Formula & Symmetry & Theory & Remark & Result \\
\hline
orthorhombic Y$_6$SiS$_4$ & Cmcm & r2SCAN & - & magnetic moment 0.1 μB per atom \\
CaIr2Al9 & I41/amd & r2SCAN & - & permittivity at 633 nm (ε1) 1.9; permittivity at 633 nm (ε2) 27 \\
CsAgHgCl4 & P21/m & r²SCAN+rVV10 & - & electrons per atom (filled shells, Cs 5p) 6.0; band centre from the valence band top (filled shells, Cs 5p) -7.12 eV; electrons per atom (filled shells, Ag 4d) 9.9; band centre from the valence band top (filled shells, Ag 4d) -1.92 eV; electrons per atom (filled shells, Hg 5d) 10; band centre from the valence band top (filled shells, Hg 5d) -6.22 eV \\
rhombohedral MnCu$_8$Zn$_6$ & R$\bar{3}$ & r2SCAN & - & electrons per atom (filled shells, Mn 3d) 5.7; band centre from the Fermi level (filled shells, Mn 3d) -3.35 eV; electrons per atom (filled shells, Cu 3d) 9.8; band centre from the Fermi level (filled shells, Cu 3d) -3.10 eV; electrons per atom (filled shells, Zn 3d) 10; band centre from the Fermi level (filled shells, Zn 3d) -7.73 eV \\
rhombohedral Sc$_8$P$_3$NSe$_3$ & R$\bar{3}$m & r2SCAN & - & permittivity at 633 nm (ε1) 3.5; permittivity at 633 nm (ε2) 6.7 \\
monoclinic BaSb$_2$P & C2/m & r²SCAN+rVV10 & - & volume 32 Å³ per atom \\
Y6SbP2Te3 & C2/m & r²SCAN+rVV10 & - & states at Fermi level with spin-orbit coupling 0.29 per eV per atom \\
monoclinic Ca$_4$Y$_3$S$_8$ & C2/m & r2SCAN & metallic, and in good metals electrons carry most of the heat & bulk over shear modulus 1.50; longitudinal sound speed 6.29 km/s; transverse sound speed 3.74 km/s; mean sound speed 4.14 km/s; Debye temperature 431 K; minimum lattice thermal conductivity 0.94 W/(m K) \\
monoclinic Pd$_2$Ag$_2$Ga$_7$ & C2/m & r2SCAN & - & width of hyperbolic range 0.00 eV; mean interband ε2 from 800 to 2500 nm 65 \\
monoclinic C$_{11}$H$_{19}$NO$_5$ & P2$_1$ & r²SCAN+rVV10 & - & electron density of states mass 8.0 m_e; effective density of conduction states at 300 K 5.7e+20 per cm³; distance to the next conduction band 0.00 eV; hole density of states mass 25 m_e; effective density of valence states at 300 K 3.1e+21 per cm³; distance to the next valence band 0.00 eV \\
Ba2NpVO6 & Fm-3m & r2SCAN & - & energy above hull 49 meV/atom; cohesive energy 6.20 eV/atom; density 7.54 g/cm³ \\
colquiriite-type LiCaGaF$_6$ & - & r2SCAN & - & mean Bader basin volume (Li) 2.8 Å³; mean Bader basin volume (Ca) 12.0 Å³; mean Bader basin volume (Ga) 6.4 Å³; mean Bader basin volume (F) 14.6 Å³ \\
monoclinic V$_2$Ru & C2/m & r2SCAN & - & mean Bader basin volume (V) 10.7 Å³; mean Bader basin volume (Ru) 18.3 Å³ \\
orthorhombic MoB$_2$O$_6$ & Ibam & r²SCAN + spin-orbit coupling & - & valence spin splitting 0.00 meV; valence spin splitting coefficient α 0.00 eV Å; conduction spin splitting 0.00 meV; conduction spin splitting coefficient α 0.00 eV Å \\
tetragonal SrAgO$_2$ & P4/mmm & r2SCAN & - & shear modulus 53.1 GPa; Young's modulus 136 GPa; Poisson ratio 0.28; density 6.37 g/cm³; hydrostatic bulk modulus 95.9 GPa; universal anisotropy index 2.0 \\
tetragonal LaSn$_2$Ge & P4/mmm & r2SCAN & - & plasma frequency 6.89 eV; rms Fermi velocity 9.39 ×10⁵ m/s; resistivity times mean free path 10.5 ×10⁻¹⁶ Ω m²; lowest plasma frequency 6.67 eV; highest plasma frequency 7.31 eV; resistivity times mean free path along best axis 9.33 ×10⁻¹⁶ Ω m² \\